Calculated properties

VASP (PBEsol, Makov-Payne) gives Sc-adjacent fourfold vacancy in the HfO2 lattice at a Δμ(O) of −1 eV a lattice relaxation energy for the first electron of 1.07 eV and a photoionization energy of the first trapped electron of 2.54 eV.